Calculated properties

MACE-MPA-0 (machine-learned potential) run on Ti2W3 (R-3m, #166), (0001) surface, film thickness 13.7 Å finished: surface energy = 2.70 J/m2
r2SCAN run on Co8In3Mn4Zn (Pm-3m, #221) finished: net moment = 1.45 μB/atom
r2SCAN+D3(BJ) run on Li2SiO3 (Cmc21), (110) surface, 9.3 Å film finished: electron affinity = 1.04 eV
r2SCAN+D3(BJ) run on RbLiGeF6 (P312), (11-20) surface, 5.2 Å film finished: surface energy = 0.36 J/m2
LDA run on gamma′-Fe3NPt finished: density of states within about 0.4 eV of the Fermi level = 0.931 states/eV per atom, spin polarisation near the Fermi level = -55.51 %, largest spin moment on one atom = 2.492 μB
r2SCAN run on Ni2SnYb (Pm-3m, #221) (remark: doubtful) finished: lattice constant a = 6.460 Å
r2SCAN+D3(BJ)-ATM run on MgN2V (R-3m, #166), (10-10) surface, film thickness 4.2 Å finished: net moment = 0.05 μB/atom
HISS run on Ba2BiCaO6 (R-3, #148), (11-20) surface, film thickness 6.1 Å finished: computed band gap = 0.00 eV
r2SCAN run on Cu2Ta3TiV6 (R3m, #160) finished: energy of formation = -0.01 eV/atom
PBEsol run on BaCa2Mg2Sn2 (R-3m, #166), Ag atom occupying a Mg lattice site (Ag_Mg), on 1 of 8 sublattice sites finished: density of states within about 0.4 eV of the Fermi level = 0.252 states/eV per atom
PBEsol run on Ni3Pt4Ta2, slab cut parallel to the (001) plane, roughly 8 angstroms thick, using the ordered phase's crystallographic axes, outermost nickel atoms replaced by palladium finished: density of states within about 0.2 eV of the Fermi level = 0.902 states/eV per atom
EAM (force field) run on Co3Fe4Ni2Pt (P4mm, #99) finished: volume = 11.5 Å³/atom
HSE06 run on La3CuSiS7 (P63), Te substituting for S (site 2 of 3), 1 in 14 finished: computed widest gap near the Fermi level = 2.511 eV, computed gap between filled and empty levels = 2.511 eV
r2SCAN run on BaSr2In3, (101) film, about 8 Å thick ({310} on the underlying cubic axes) finished: density of states within about 0.2 eV of the Fermi level = 0.604 states/eV per atom
PBEsol run on Pt2Ag, (11-20) film, about 12 Å thick ({110} on the underlying cubic axes), with Li for the outermost Ag finished: mean distance to the nearest neighbour = 2.684 Å, height between the outermost atoms = 11.37 Å, distance from a replaced site to the nearest atom of the rest of the film = 2.747 Å
r2SCAN+rVV10 run on Mo2S8WZr (P3m1, #156), neutral S-site vacancy (V_S) (site 4 of 8), cell size N_atoms = 36 finished: density of states within about 0.4 eV of the Fermi level = 0.215 states/eV per atom
r2SCAN run on HfZr5C4 (C2/m), (100) surface, 13.9 Å film finished: surface energy = 1.46 J/m2
r2SCAN run on AlCd3InO6 (R3m, #160), neutral Cd-site vacancy (V_Cd) (site 3 of 3), cell size N_atoms = 33 finished: mean outward shift of the defect site's first shell of neighbours = 0.045 Å, largest shift of a host atom = 0.210 Å
HSE06 run on Ga6Ge5La3Si (R3, #146) finished: volume = 22.7 Å³/atom
PBEsol run on AsMgPd2 (Cmcm, #63), (001) surface, film thickness 10.8 Å finished: density of states within about 0.2 eV of the Fermi level = 0.520 states/eV per atom
MACE-MPA-0 (machine-learned potential) run on CoPt3 (I4/mmm, #139) finished: shear modulus (Hill average) = 90.20 GPa, Young's modulus (Hill average) = 241.8 GPa, elastic constant C11 = 332.3 GPa, elastic constant C12 = 223.8 GPa, elastic constant C13 = 206.0 GPa, elastic constant C33 = 336.8 GPa
r2SCAN run on Fe2Si (diiron silicide) (P-3m1, #164) (remark: doubtful: the cells may be in different spin or electronic states, so their differences needn't come from the stated change) finished: lattice constant a = 3.905 Å, lattice constant c = 4.825 Å; vs experiment: a = 4.05, c = 5.09 Å (hexagonal)
r2SCAN run on InLu2Ni2, slab cut parallel to the (100) plane, thickness of about 7 Å, with substitution of the outermost Lu by Sc finished: work function = 3.24 eV
HSE06 run on AgS4YZr (Imma, #74) finished: computed widest gap near the Fermi level = 1.468 eV, computed gap between filled and empty levels = 1.468 eV
LDA run on MgSr5Zn2 (Fmmm, #69) finished: density of states within about 0.4 eV of the Fermi level = 1.152 states/eV per atom
r2SCAN+SOC run on Al2AsIn2Sb3 (P1, #1) finished: hole mass (harmonic mean over directions) = 0.102 m_e
PBEsol run on TaAl (P63/mmc), (10-10) surface, 12.6 Å film finished: surface energy = 2.14 J/m2
WC run on TiRu2Ge (Fm-3m), (110) surface, 10.6 Å film finished: computed band gap = 0.00 eV
LDA run on Se4Ti5 (I4/m, #87) finished: density of states within about 0.4 eV of the Fermi level = 0.801 states/eV per atom
LDA run on As2Cu9S12Sb (I-42m, #121), Ge atom occupying an As lattice site (Ge_As), on 1 of 4 sublattice sites (remark: doubtful: it includes the strain energy of another functional's geometry) finished: substitution energy = -1.26 eV
HSE06 run on Ge4Rh (P3_121, #152), (10-10) surface, film thickness 8.9 Å (remark: doubtful: it includes the strain energy of another functional's geometry) finished: surface energy = 1.09 J/m2
LDA+U run on YNiF5 (C2/c), (110) surface, 10.1 Å film (remark: not the ground state) finished: net moment = 0.29 μB/atom